First-principles data

At the r2SCAN+rVV10 level, one Cl2 molecule in hydrogen-free a-SiOC containing 9 at.% carbon (Si42C10O64 cell) (static geometry at the minimum-energy site of one simulation cell, centre 3.19 Å from the closest atom of the guest-free glass, closest contact Cl···O = 3.22 Å) (remark: the glass is a bond-switching model; for the intact gas, which may also react with the glass) shows a harmonic wavenumber ν̃ of the highest-frequency guest mode in a rigid glass matrix of 550 cm⁻¹, a 2nd highest harmonic vibrational wavenumber of the guest in the rigid glass of 80 cm⁻¹, a 3rd highest harmonic frequency of the guest (host atoms fixed) of 60 cm⁻¹, a 4th highest guest harmonic frequency in the frozen-host approximation of 40 cm⁻¹, a 5th highest guest harmonic frequency in the frozen-host approximation of 30 cm⁻¹ and a 6th highest guest harmonic frequency in the frozen-host approximation of 20 cm⁻¹. According to r2SCAN+rVV10, one CO molecule in hydrogenated amorphous SiCN with 21 atomic percent hydrogen (simulated as Si46N32C26H28) (transition-state geometry, one cell's bottleneck, ring composition 9 Si, 4 C, 5 N, center 1.4 Å from the nearest unperturbed host atom, shortest guest–host distance 1.93 Å (O–H)) (remark: the glass is a bond-switching model; for the intact gas, which may also react with the glass) has a harmonic wavenumber ν̃ of the highest-frequency guest mode in a rigid glass matrix of 2080 cm⁻¹, a 2nd highest harmonic vibrational wavenumber of the guest in the rigid glass of 380 cm⁻¹, a 3rd highest harmonic frequency of the guest (host atoms fixed) of 240 cm⁻¹, a 4th highest guest harmonic frequency in the frozen-host approximation of 220 cm⁻¹ and a 5th highest guest harmonic frequency in the frozen-host approximation of 190 cm⁻¹. At the r2SCAN+rVV10 level, one H2O molecule in organosilicate glass (SiCOH) with one methyl group to three Si (modelled as Si30C10O55H30) (at one cell's lowest site, centred 2.47 Å from the nearest atom of the undisturbed glass, closest contact H to O 1.90 Å, at rest) (remark: the glass is a bond-switching model) shows a harmonic wavenumber ν̃ of the highest-frequency guest mode in a rigid glass matrix of 3780 cm⁻¹, a 2nd highest harmonic vibrational wavenumber of the guest in the rigid glass of 3680 cm⁻¹, a 3rd highest harmonic frequency of the guest (host atoms fixed) of 1640 cm⁻¹, a 4th highest guest harmonic frequency in the frozen-host approximation of 510 cm⁻¹, a 5th highest guest harmonic frequency in the frozen-host approximation of 390 cm⁻¹ and a 6th highest guest harmonic frequency in the frozen-host approximation of 370 cm⁻¹. According to r2SCAN+rVV10, one N2 molecule in vitreous SiO2 (static geometry at the minimum-energy site of one simulation cell, centre 3.1 Å from the closest atom of the guest-free glass, closest contact N···O = 3.07 Å) (remark: a learned potential made the glass) has a harmonic wavenumber ν̃ of the highest-frequency guest mode in a rigid glass matrix of 2490 cm⁻¹, a 2nd highest harmonic vibrational wavenumber of the guest in the rigid glass of 120 cm⁻¹, a 3rd highest harmonic frequency of the guest (host atoms fixed) of 100 cm⁻¹, a 4th highest guest harmonic frequency in the frozen-host approximation of 80 cm⁻¹, a 5th highest guest harmonic frequency in the frozen-host approximation of 80 cm⁻¹ and a 6th highest guest harmonic frequency in the frozen-host approximation of 50 cm⁻¹. According to r2SCAN+rVV10, one Kr atom in amorphous AlN (at one cell's bottleneck, in a ring of 6 Al and 6 N atoms, centred 1.61 Å from the nearest atom of the undisturbed glass, closest contact Kr to Al 2.47 Å, at the transition state) (remark: a learned potential made the glass; bonds of the glass change; a lower path may be missing) has a harmonic wavenumber ν̃ of the highest-frequency guest mode in a rigid glass matrix of 220 cm⁻¹ and a 2nd highest harmonic vibrational wavenumber of the guest in the rigid glass of 200 cm⁻¹. According to r2SCAN+rVV10, one Xe atom in vitreous Si4O5N2 (TS geometry, bottleneck site of one supercell, within a ring formed by 6 Si, 1 N and 5 O atoms, centred 1.95 Å from the closest atom of the undistorted network, shortest contact Xe···O = 2.69 Å) (remark: a learned potential made the glass) has a harmonic wavenumber ν̃ of the highest-frequency guest mode in a rigid glass matrix of 200 cm⁻¹ and a 2nd highest harmonic vibrational wavenumber of the guest in the rigid glass of 160 cm⁻¹. According to r2SCAN+rVV10, one NH3 molecule in amorphous SiO2 with one OH group per six Si atoms (Si36O75H6 model) (static geometry at the minimum-energy site of one simulation cell, centre 1.99 Å from the closest atom of the guest-free glass, closest contact N···H = 1.57 Å) (remark: the glass is a bond-switching model) has a 7th highest guest harmonic frequency in the frozen-host approximation of 530 cm⁻¹, a 8th highest guest harmonic frequency in the frozen-host approximation of 470 cm⁻¹, a 9th highest guest harmonic frequency in the frozen-host approximation of 300 cm⁻¹, a 10th highest guest harmonic frequency in the frozen-host approximation of 190 cm⁻¹, a 11th highest guest harmonic frequency in the frozen-host approximation of 130 cm⁻¹ and a 12th highest guest harmonic frequency in the frozen-host approximation of 110 cm⁻¹. According to r2SCAN+rVV10, one Ne atom in Si27C18O45H54 model of porous organosilicate glass (SiCOH) with two methyls for every three silicon atoms (static geometry at the minimum-energy site of one simulation cell, centre 2.98 Å from the closest atom of the guest-free glass, closest contact Ne···H = 2.98 Å) (remark: the glass is a bond-switching model) has a harmonic wavenumber ν̃ of the highest-frequency guest mode in a rigid glass matrix of 50 cm⁻¹, a 2nd highest harmonic vibrational wavenumber of the guest in the rigid glass of 50 cm⁻¹ and a 3rd highest harmonic frequency of the guest (host atoms fixed) of 40 cm⁻¹. At the r2SCAN+rVV10 level, one Kr atom in amorphous SiOCN (hydrogen content 11 at.%, cell composition Si40O40N18C10H14) (static geometry at the minimum-energy site of one simulation cell, centre 2.8 Å from the closest atom of the guest-free glass, closest contact Kr···H = 2.80 Å) (remark: the glass is a bond-switching model) shows a harmonic wavenumber ν̃ of the highest-frequency guest mode in a rigid glass matrix of 60 cm⁻¹, a 2nd highest harmonic vibrational wavenumber of the guest in the rigid glass of 40 cm⁻¹ and a 3rd highest harmonic frequency of the guest (host atoms fixed) of 20 cm⁻¹. According to r2SCAN+rVV10, one Kr atom in B/P co-doped amorphous silica (3 B and 2 P per 14 Si, Si28B6P4O75 supercell) (static geometry at the minimum-energy site of one simulation cell, centre 3.02 Å from the closest atom of the guest-free glass, closest contact Kr···O = 3.15 Å) (remark: the glass is a bond-switching model) has a harmonic wavenumber ν̃ of the highest-frequency guest mode in a rigid glass matrix of 80 cm⁻¹, a 2nd highest harmonic vibrational wavenumber of the guest in the rigid glass of 50 cm⁻¹ and a 3rd highest harmonic frequency of the guest (host atoms fixed) of 40 cm⁻¹. At the r2SCAN+rVV10 level, one H2O molecule in amorphous Ta2O5 (at one cell's lowest site, centred 2.08 Å from the nearest atom of the undisturbed glass, closest contact H to O 1.52 Å, at rest) (remark: a learned potential made the glass; for the intact gas, which may also react with the glass) shows a 7th highest guest harmonic frequency in the frozen-host approximation of 500 cm⁻¹, a 8th highest guest harmonic frequency in the frozen-host approximation of 320 cm⁻¹ and a 9th highest guest harmonic frequency in the frozen-host approximation of 200 cm⁻¹. At the r2SCAN+rVV10 level, one He atom in vitreous GeS2 (at the top of the barrier in one periodic cell's bottleneck, closest contact 2.66 Å between He of the gas and S of the glass, opening centred 2.25 Å from the nearest atom of the undisturbed structure) (remark: a learned potential made the glass) shows a harmonic wavenumber ν̃ of the highest-frequency guest mode in a rigid glass matrix of 400 cm⁻¹ and a 2nd highest harmonic vibrational wavenumber of the guest in the rigid glass of 240 cm⁻¹. According to r2SCAN+rVV10, one NH3 molecule in fluorosilicate glass (SiOF) with 7 atomic percent fluorine (model composition Si36F8O68) (saddle point at a single cell's diffusion bottleneck, in an Si8O8 ring, centered 2.28 Å from the closest atom of the guest-free glass, closest contact d(H–O) = 2.07 Å) (remark: the glass is a bond-switching model) has a harmonic wavenumber ν̃ of the highest-frequency guest mode in a rigid glass matrix of 3600 cm⁻¹, a 2nd highest harmonic vibrational wavenumber of the guest in the rigid glass of 3550 cm⁻¹, a 3rd highest harmonic frequency of the guest (host atoms fixed) of 3450 cm⁻¹, a 4th highest guest harmonic frequency in the frozen-host approximation of 1650 cm⁻¹, a 5th highest guest harmonic frequency in the frozen-host approximation of 1630 cm⁻¹ and a 6th highest guest harmonic frequency in the frozen-host approximation of 1150 cm⁻¹. At the r2SCAN+rVV10 level, one CH4 molecule in a-SiC:H (42 at.% H, Si40C44H60) (static geometry at the minimum-energy site of one simulation cell, centre 1.65 Å from the closest atom of the guest-free glass, closest contact H···H = 1.92 Å) (remark: the glass is a bond-switching model) shows a harmonic wavenumber ν̃ of the highest-frequency guest mode in a rigid glass matrix of 3190 cm⁻¹, a 2nd highest harmonic vibrational wavenumber of the guest in the rigid glass of 3160 cm⁻¹, a 3rd highest harmonic frequency of the guest (host atoms fixed) of 3130 cm⁻¹, a 4th highest guest harmonic frequency in the frozen-host approximation of 3010 cm⁻¹, a 5th highest guest harmonic frequency in the frozen-host approximation of 1550 cm⁻¹ and a 6th highest guest harmonic frequency in the frozen-host approximation of 1540 cm⁻¹. According to r2SCAN+rVV10, one H2 molecule in non-crystalline sp² BN (static geometry at the minimum-energy site of one simulation cell, centre 3.05 Å from the closest atom of the guest-free glass, closest contact H···B = 2.97 Å) (remark: the glass is a bond-switching model; for the intact gas, which may also react with the glass) has a harmonic wavenumber ν̃ of the highest-frequency guest mode in a rigid glass matrix of 4330 cm⁻¹, a 2nd highest harmonic vibrational wavenumber of the guest in the rigid glass of 260 cm⁻¹, a 3rd highest harmonic frequency of the guest (host atoms fixed) of 180 cm⁻¹, a 4th highest guest harmonic frequency in the frozen-host approximation of 170 cm⁻¹ and a 5th highest guest harmonic frequency in the frozen-host approximation of 130 cm⁻¹. At the r2SCAN+rVV10 level, one Ar atom in vitreous Al2O3 (static geometry at the minimum-energy site of one simulation cell, centre 2.48 Å from the closest atom of the guest-free glass, closest contact Ar···O = 2.66 Å) (remark: a learned potential made the glass; bonds of the glass change; counted from a lower form of the glass) shows a harmonic wavenumber ν̃ of the highest-frequency guest mode in a rigid glass matrix of 230 cm⁻¹, a 2nd highest harmonic vibrational wavenumber of the guest in the rigid glass of 220 cm⁻¹ and a 3rd highest harmonic frequency of the guest (host atoms fixed) of 170 cm⁻¹. At the r2SCAN+rVV10 level, one N2 molecule in vitreous HfO2 (at the top of the barrier in one periodic cell's bottleneck, closest contact 2.22 Å between N of the gas and Hf of the glass, opening centred 1.59 Å from the nearest atom of the undisturbed structure) (remark: a learned potential made the glass; bonds of the glass change; for the intact gas, which may also react with the glass; the gas only turns or shifts at the saddle; a lower path may be missing) shows a harmonic wavenumber ν̃ of the highest-frequency guest mode in a rigid glass matrix of 2490 cm⁻¹, a 2nd highest harmonic vibrational wavenumber of the guest in the rigid glass of 460 cm⁻¹, a 3rd highest harmonic frequency of the guest (host atoms fixed) of 420 cm⁻¹, a 4th highest guest harmonic frequency in the frozen-host approximation of 330 cm⁻¹ and a 5th highest guest harmonic frequency in the frozen-host approximation of 290 cm⁻¹. According to r2SCAN+rVV10, one He atom in vitreous Si2N2O (at one cell's bottleneck, in a ring of 5 Si, 4 N and 1 O atoms, centred 2.1 Å from the nearest atom of the undisturbed glass, closest contact He to N 2.23 Å, at the transition state) (remark: a learned potential made the glass) has a harmonic wavenumber ν̃ of the highest-frequency guest mode in a rigid glass matrix of 670 cm⁻¹ and a 2nd highest harmonic vibrational wavenumber of the guest in the rigid glass of 470 cm⁻¹. At the r2SCAN+rVV10 level, one Xe atom in organosilicate glass (SiCOH) with 25% of its bridges as Si-CH2-Si (Si32C16O48H32 model) (static geometry at the minimum-energy site of one simulation cell, centre 2.97 Å from the closest atom of the guest-free glass, closest contact Xe···H = 3.07 Å) (remark: the glass is a bond-switching model) shows a harmonic wavenumber ν̃ of the highest-frequency guest mode in a rigid glass matrix of 40 cm⁻¹, a 2nd highest harmonic vibrational wavenumber of the guest in the rigid glass of 30 cm⁻¹ and a 3rd highest harmonic frequency of the guest (host atoms fixed) of 20 cm⁻¹. According to r2SCAN+rVV10, one H2O molecule in hydrogenated amorphous SiCN with 39 atomic percent hydrogen (simulated as Si36N22C28H54) (static geometry at the minimum-energy site of one simulation cell, centre 2.08 Å from the closest atom of the guest-free glass, closest contact H···H = 1.69 Å) (remark: the glass is a bond-switching model; for the intact gas, which may also react with the glass) has a harmonic wavenumber ν̃ of the highest-frequency guest mode in a rigid glass matrix of 3820 cm⁻¹, a 2nd highest harmonic vibrational wavenumber of the guest in the rigid glass of 3650 cm⁻¹, a 3rd highest harmonic frequency of the guest (host atoms fixed) of 1600 cm⁻¹, a 4th highest guest harmonic frequency in the frozen-host approximation of 400 cm⁻¹, a 5th highest guest harmonic frequency in the frozen-host approximation of 290 cm⁻¹ and a 6th highest guest harmonic frequency in the frozen-host approximation of 190 cm⁻¹. According to r2SCAN+rVV10, one H2 molecule in vitreous TiSi2O6 (TS geometry, bottleneck site of one supercell, within a ring formed by 1 Ti, 7 Si and 8 O atoms, centred 1.78 Å from the closest atom of the undistorted network, shortest contact H···O = 2.24 Å) (remark: a learned potential made the glass) has a harmonic wavenumber ν̃ of the highest-frequency guest mode in a rigid glass matrix of 4460 cm⁻¹, a 2nd highest harmonic vibrational wavenumber of the guest in the rigid glass of 660 cm⁻¹, a 3rd highest harmonic frequency of the guest (host atoms fixed) of 510 cm⁻¹, a 4th highest guest harmonic frequency in the frozen-host approximation of 390 cm⁻¹ and a 5th highest guest harmonic frequency in the frozen-host approximation of 220 cm⁻¹. According to r2SCAN+rVV10, one Ne atom in amorphous HfSiO4 (at one cell's bottleneck, in a ring of 3 Hf, 2 Si and 5 O atoms, centred 2.01 Å from the nearest atom of the undisturbed glass, closest contact Ne to O 2.39 Å, at the transition state) (remark: a learned potential made the glass) has a harmonic wavenumber ν̃ of the highest-frequency guest mode in a rigid glass matrix of 310 cm⁻¹ and a 2nd highest harmonic vibrational wavenumber of the guest in the rigid glass of 210 cm⁻¹. According to r2SCAN+rVV10, one Ar atom in a-Si:H with C_H = 10 at.% (simulation cell: H12Si108) (static geometry at the minimum-energy site of one simulation cell, centre 2.19 Å from the closest atom of the guest-free glass, closest contact Ar···H = 2.48 Å) (remark: a learned potential made the glass) has a harmonic wavenumber ν̃ of the highest-frequency guest mode in a rigid glass matrix of 160 cm⁻¹, a 2nd highest harmonic vibrational wavenumber of the guest in the rigid glass of 90 cm⁻¹ and a 3rd highest harmonic frequency of the guest (host atoms fixed) of 80 cm⁻¹. According to r2SCAN+rVV10, one Ar atom in vitreous ZrO2 (saddle point at a single cell's diffusion bottleneck, in an Zr5O5 ring, centered 1.39 Å from the closest atom of the guest-free glass, closest contact d(Ar–O) = 2.55 Å) (remark: a learned potential made the glass; bonds of the glass change; a lower path may be missing) has a harmonic wavenumber ν̃ of the highest-frequency guest mode in a rigid glass matrix of 280 cm⁻¹ and a 2nd highest harmonic vibrational wavenumber of the guest in the rigid glass of 220 cm⁻¹. According to r2SCAN+rVV10, one H2O molecule in hydrogenated amorphous carbon (a-C:H) with 36% H (modelled as C96H54) (at one cell's bottleneck, in a ring of 24 C atoms, centred 1.65 Å from the nearest atom of the undisturbed glass, closest contact H to C 1.77 Å, at the transition state) (remark: the glass is a bond-switching model; for the intact gas, which may also react with the glass) has a harmonic wavenumber ν̃ of the highest-frequency guest mode in a rigid glass matrix of 3710 cm⁻¹, a 2nd highest harmonic vibrational wavenumber of the guest in the rigid glass of 3620 cm⁻¹, a 3rd highest harmonic frequency of the guest (host atoms fixed) of 1630 cm⁻¹, a 4th highest guest harmonic frequency in the frozen-host approximation of 550 cm⁻¹, a 5th highest guest harmonic frequency in the frozen-host approximation of 500 cm⁻¹ and a 6th highest guest harmonic frequency in the frozen-host approximation of 400 cm⁻¹. According to r2SCAN+rVV10, one CO molecule in amorphous SiBCN (hydrogen content 8 at.%, cell composition Si28B24N54C8H10) (static geometry at the minimum-energy site of one simulation cell, centre 3.24 Å from the closest atom of the guest-free glass, closest contact C···H = 2.68 Å) (remark: the glass is a bond-switching model; for the intact gas, which may also react with the glass) has a harmonic wavenumber ν̃ of the highest-frequency guest mode in a rigid glass matrix of 2180 cm⁻¹, a 2nd highest harmonic vibrational wavenumber of the guest in the rigid glass of 120 cm⁻¹, a 3rd highest harmonic frequency of the guest (host atoms fixed) of 80 cm⁻¹, a 4th highest guest harmonic frequency in the frozen-host approximation of 60 cm⁻¹ and a 5th highest guest harmonic frequency in the frozen-host approximation of 50 cm⁻¹. At the r2SCAN+rVV10 level, one N2 molecule in OSG (SiCOH) with one methyl group per Si atom (modeled as Si22C22O33H66) (at the top of the barrier in one periodic cell's bottleneck, closest contact 2.46 Å between N of the gas and H of the glass, opening centred 1.81 Å from the nearest atom of the undisturbed structure) (remark: the glass is a bond-switching model; one of the path's saddles is unconfirmed, so the barrier may be too low) shows a harmonic wavenumber ν̃ of the highest-frequency guest mode in a rigid glass matrix of 2500 cm⁻¹, a 2nd highest harmonic vibrational wavenumber of the guest in the rigid glass of 180 cm⁻¹, a 3rd highest harmonic frequency of the guest (host atoms fixed) of 170 cm⁻¹, a 4th highest guest harmonic frequency in the frozen-host approximation of 120 cm⁻¹ and a 5th highest guest harmonic frequency in the frozen-host approximation of 100 cm⁻¹. According to r2SCAN+rVV10, one Ar atom in a-SiN:H with 20 at.% H (Si44N62H26 model) (transition state at the bottleneck of one cell, ring of 6 Si and 6 N atoms, centered 1.03 Å from the nearest atom of the unperturbed glass, shortest contact Ar–H 2.16 Å) (remark: the glass is a bond-switching model) has a harmonic wavenumber ν̃ of the highest-frequency guest mode in a rigid glass matrix of 320 cm⁻¹ and a 2nd highest harmonic vibrational wavenumber of the guest in the rigid glass of 260 cm⁻¹. At the r2SCAN+rVV10 level, one H2O molecule in phosphosilicate glass (P/Si molar ratio 0.125, simulated as Si32P4O74) (TS geometry, bottleneck site of one supercell, within a ring formed by 7 Si, 2 P and 9 O atoms, centred 2.13 Å from the closest atom of the undistorted network, shortest contact H···O = 1.72 Å) (remark: the glass is a bond-switching model) shows a harmonic wavenumber ν̃ of the highest-frequency guest mode in a rigid glass matrix of 3840 cm⁻¹, a 2nd highest harmonic vibrational wavenumber of the guest in the rigid glass of 3460 cm⁻¹, a 3rd highest harmonic frequency of the guest (host atoms fixed) of 1600 cm⁻¹, a 4th highest guest harmonic frequency in the frozen-host approximation of 770 cm⁻¹, a 5th highest guest harmonic frequency in the frozen-host approximation of 450 cm⁻¹ and a 6th highest guest harmonic frequency in the frozen-host approximation of 370 cm⁻¹. According to r2SCAN+rVV10, one H2O molecule in vitreous Zr2Al2O7 (static geometry at the minimum-energy site of one simulation cell, centre 1.93 Å from the closest atom of the guest-free glass, closest contact H···O = 1.76 Å) (remark: a learned potential made the glass; for the intact gas, which may also react with the glass) has a harmonic wavenumber ν̃ of the highest-frequency guest mode in a rigid glass matrix of 3110 cm⁻¹, a 2nd highest harmonic vibrational wavenumber of the guest in the rigid glass of 2990 cm⁻¹, a 3rd highest harmonic frequency of the guest (host atoms fixed) of 1600 cm⁻¹, a 4th highest guest harmonic frequency in the frozen-host approximation of 1100 cm⁻¹, a 5th highest guest harmonic frequency in the frozen-host approximation of 830 cm⁻¹ and a 6th highest guest harmonic frequency in the frozen-host approximation of 760 cm⁻¹. At the r2SCAN+rVV10 level, one H2O molecule in vitreous InGaZnO4 (static geometry at the minimum-energy site of one simulation cell, centre 2.07 Å from the closest atom of the guest-free glass, closest contact H···O = 1.62 Å) (remark: a learned potential made the glass; for the intact gas, which may also react with the glass) shows a harmonic wavenumber ν̃ of the highest-frequency guest mode in a rigid glass matrix of 3250 cm⁻¹, a 2nd highest harmonic vibrational wavenumber of the guest in the rigid glass of 2800 cm⁻¹, a 3rd highest harmonic frequency of the guest (host atoms fixed) of 1560 cm⁻¹, a 4th highest guest harmonic frequency in the frozen-host approximation of 1070 cm⁻¹, a 5th highest guest harmonic frequency in the frozen-host approximation of 1030 cm⁻¹ and a 6th highest guest harmonic frequency in the frozen-host approximation of 670 cm⁻¹.